Calculated properties

HSE06 hybrid DFT predicts that a substitutional C impurity at the Bi site in Aurivillius-phase Ta2Bi2SrO9 (Cmc2_1, No. 36) has a minimum C–O interatomic distance in charge state +1 of 1.25 Å and a carbon displacement from the lattice site in the +1 charge state of 1.63 Å.
HSE06 hybrid DFT gives a substitutional C impurity at the O site in ordered Mg0.5Zn0.5O (Pmc2_1, No. 26) (ordered alloy, Wyckoff position 2a, neighbors: 2 Mg + 2 Zn, mean distance 1.98 Å) a minimum C–O interatomic distance in charge state +6 of 1.28 Å, a carbon displacement from the lattice site in the +6 charge state of 2.09 Å, a minimum C–O interatomic distance in charge state +4 of 1.28 Å, a carbon displacement from the lattice site in the +4 charge state of 2.07 Å, a minimum C–O interatomic distance in charge state +3 of 1.28 Å and a carbon displacement from the lattice site in the +3 charge state of 2.24 Å.